Computed values

| crystal | space group | system | functional | result |
|---|---|---|---|---|
| rhombohedral Ag2IrCl6 | R-3, rhombohedral | - | r²SCAN+D3(BJ) | formation energy -0.7 eV/atom |
| tetragonal XeF4 | I4/m, tetragonal | external pressure of 8 GPa | PBEsol+D3(BJ) | calculated smallest direct gap 2.765 eV |